| Crystal | Space group | Case | Method | Remark | Result |
|---|---|---|---|---|---|
| Sb2 Se5 Sn2 | P3̄m1 | Se_Sb (q = 0), 36-atom simulation cell, with respect to the elemental phases | rVV10 | - | defect formation energy 1.31 eV |
| Ir1 La2 O2 P2 Ru1 | P4̄m2 | V_Ir (q = 0), 32 atoms/cell | HSE | - | density of states within about 0.4 eV of the Fermi level 0.105 states/eV per atom |
| Cu1 Ir2 Nb1 | I4/mmm | (100) surface, 3.9 Å thick film | r²SCAN | - | mean distance to the nearest neighbour 2.608 Å; distance between the film's outermost nuclei 2.162 Å; shortest distance between two atoms 2.589 Å |
| Ge1 Mg1 Sr1 | Pnma | (100) surface, 15.5 Å thick film | optPBE-vdW | doubtful: it includes the strain energy of another functional's geometry | surface energy 1.13 J/m2 |